r²SCAN run on rhombohedral Cs2AlU3O12 (cesium aluminum uranium oxide) (space group R-3m) finished: net moment = 0.0 μB per atom
r²SCAN run on hexagonal YPd2In intermetallic (space group P63/mmc) finished: bulk modulus = 109 GPa
r²SCAN run on tetragonal Ni7GaB2 (nickel gallium boride) (space group I4/mmm) finished: unscreened plasma energy of free electrons = 3.34 eV, least unscreened plasma energy over polarisations = 2.68 eV, lowest plasmon = 18.30 eV, plasmonic quality −ε1/ε2 at 633 nm = 0.26, sunlight absorbed by an opaque piece = 37 %, daylight through a 10 nm film = 21 %
r2SCAN+rVV10 run on monoclinic TlGaI4 (thallium gallium iodide) (space group P21/c) finished: electron mass (at 8° from c) = 0.74 m_e, electron mass (at 8° from the normal to the bc plane) = 2.0 m_e, electron mass (along b) = 5.3 m_e